DFT results

oxygen vacancy with incorporated nitrogen near the interface between amorphous HfO2 and the amorphous In3GaZn2O8 beneath it (6.4 Å into the a-In3GaZn2O8 from interface 1) was studied in DFT-r2SCAN (remark: one site in one model; a metastable level in HSE06; the glass itself may hold the carrier; includes a wider rearrangement of the stack; the same calculation in HSE06 missed its lab check), where its transition level above valence band of amorphous In3GaZn2O8 (+3/+2) equals 0.34 eV.
Within DFT-r2SCAN, N_O near the a-Al2O3/a-In3GaZn2O8 interface (2.4 Å into the a-In3GaZn2O8 from interface 1) (remark: one site in one model; one charge is only metastable; the glass itself may hold the carrier; includes a wider rearrangement of the stack; the same calculation in HSE06 missed its lab check) is found to have a transition level above valence band of amorphous In3GaZn2O8 (+2/+1) of 1.32 eV.